Ta3Ag2Au [No. 12] / r2SCAN / volume per atom 17.3 Å³/atom
VW2C2N [No. 38], on the lattice of NbW2C2N / PBEsol / near-Fermi-level density of states (DOS, window half-width ≈ 0.2 eV) 0.152 states/eV per atom / direction-averaged ωp 2.059 eV / direction-averaged ρλ 43.92 10⁻¹⁶ Ω m²
CdRh2O4 [No. 227] / AM05 / calculated E_gap 0.75 eV
FeGa [No. 221] / PBEsol / formation energy from the elements -0.09 eV/atom
Rb3ClBr2 [No. 71] / MACE-MPA-0 (machine-learned potential) / frequency of the highest optical mode at Γ in the computed cell 112.1 1/cm
PtMnS4 [No. 10] / rVV10 (remark: not the ground state) / volume per atom 18.9 Å³/atom
Sc6AlN7 [No. 71], +1.6% biaxial strain in the (001) plane / HSE06 / lowest optical phonon frequency at Γ (imaginary shown as negative) -158.5 1/cm
CaLaRu2Sn2 [No. 99], +1.5% biaxial strain in the (001) plane / HSE06 / near-Fermi-level density of states (DOS, window half-width ≈ 0.2 eV) 0.429 states/eV per atom / elastic strain energy 6.320 meV per atom / mean in-plane normal stress in the tension-positive convention 2.789 GPa
CaPbCdO2I2 [No. 8] / HSE06 (remark: doubtful) / hole effective mass mh* harmonically averaged over directions 1.454 mₑ
SrCaO2 [No. 141], +3% uniaxial strain along [110], other dimensions held / PBEsol (remark: without LO-TO splitting) / highest-frequency Γ mode without LO–TO splitting 347 1/cm
Sn3GeO8 [Immm] / r2SCAN / volume per atom 11.4 Å³/atom
LiMn3S4F2 [No. 164], +2% uniaxial strain along [11-20] / rVV10 / lowest optical phonon frequency at Γ (imaginary shown as negative) 28.58 1/cm